monoclinic HfO2 [P2_1/c], W-for-Hf substitution paired with an interstitial H atom, charge 0, spin 1/2, about C1 symmetry, nucleus: O with 1 H at 2.07 Å, 3 Hf at 2.09 to 2.26 Å and 1 W at 2.13 Å, 2.13 Å from the atom with the most spin by hybrid DFT (HSE06) -> ¹⁷O principal hyperfine coupling constant (smallest in magnitude) -3.89 MHz, intermediate-magnitude principal value of the ¹⁷O hyperfine tensor 6.32 MHz, oxygen-17 hyperfine interaction tensor eigenvalue farthest from zero 9.42 MHz, A_iso^core(¹⁷O) 1.13 MHz
alpha-quartz SiO2 [P3221], N on O's site next to interstitial Na, charge -1, spin 1/2, about C1 symmetry, nucleus: O with 2 Si at 1.59 to 1.76 Å and 1 Na at 2.27 Å, 1.76 Å from the atom with the most spin by hybrid DFT (HSE06) (remark: this charge is never the stable one) -> ¹⁷O principal hyperfine coupling constant (smallest in magnitude) -152 MHz, intermediate-magnitude principal value of the ¹⁷O hyperfine tensor -154 MHz, oxygen-17 hyperfine interaction tensor eigenvalue farthest from zero -202 MHz, A_iso^core(¹⁷O) 10.2 MHz
α-Al2O3 [R-3c], interstitial Ir, charge 0, spin 1/2, about C1 symmetry, nucleus: O with 4 Al at 1.90 to 2.00 Å and 1 Ir at 2.48 Å, 2.48 Å from the atom with the most spin by hybrid DFT (HSE06) (remark: this charge is never the stable one) -> ¹⁷O principal hyperfine coupling constant (smallest in magnitude) -42.0 MHz, intermediate-magnitude principal value of the ¹⁷O hyperfine tensor -42.2 MHz, oxygen-17 hyperfine interaction tensor eigenvalue farthest from zero -67.2 MHz, A_iso^core(¹⁷O) 6.06 MHz
HfZrO4 [Pc], W-for-Hf substitution, polar orthorhombic phase, Hf and Zr in alternate (001) planes, charge -1, spin 3/2, about C1 symmetry, nucleus: O with 1 Zr at 2.11 Å, 1 Hf at 2.12 Å and 1 W at 2.13 Å, 2.13 Å from the atom with the most spin by hybrid DFT (HSE06) -> ¹⁷O principal hyperfine coupling constant (smallest in magnitude) -0.83 MHz, intermediate-magnitude principal value of the ¹⁷O hyperfine tensor 1.27 MHz, oxygen-17 hyperfine interaction tensor eigenvalue farthest from zero 4.67 MHz, A_iso^core(¹⁷O) 0.95 MHz
m-ZrO2, F-for-O substitution paired with a Nb-for-Zr substitution, charge 0, spin 1, on the O site with 3 Zr at a mean 2.09 Å, about C1 symmetry, nucleus: O with 3 Zr at 2.13 to 2.25 Å and 1 Nb at 2.20 Å, 2.2 Å from the atom with the most spin by hybrid DFT (HSE06) -> ¹⁷O principal hyperfine coupling constant (smallest in magnitude) 1.15 MHz, intermediate-magnitude principal value of the ¹⁷O hyperfine tensor -4.30 MHz, oxygen-17 hyperfine interaction tensor eigenvalue farthest from zero 4.30 MHz, A_iso^core(¹⁷O) 1.33 MHz